DFT results

clean (110)-oriented RuAl surface, surface Ru atom (bonded to 6 Al and 4 Ru, and to C and W of the adsorbate; 0.1 Å above the adsorbate-free surface's top heavy atom; one of 2 alike) beside reacted W(CO)6 (split into C4O4W (on Al and Ru) and 2 × CO (on Ru)), surface coverage 1.00 nm⁻² by RPBE ΔSCF on r2SCAN+rVV10 geometries (remark: its lab check passed, but had no case like this; its calibration, in a metal, may not carry over; other products may be lower) => Fermi-referenced Ru 3d5/2 XPS binding energy calibrated to a single measured peak 279.17 eV
Ru(0001) surface with a 1/4 ML p(2×2) oxygen adlayer in hcp hollow sites, surface Ru atom (bonded to O and 9 Ru, and to F of the adsorbate; 1.2 Å below the adsorbate-free surface's top heavy atom; one of 3 alike) beside reacted SF4 (split into F3S (on Ru) and F (on Ru)), surface coverage 0.99 nm⁻² by PBEsol ΔSCF on r2SCAN+rVV10 geometries (remark: its lab check passed, but had no case like this; other products may be lower) => Fermi-referenced Ru 3d5/2 XPS binding energy calibrated to a single measured peak 280.21 eV, ΔE$_B$(Ru 3d5/2) relative to the substrate line 0.21 eV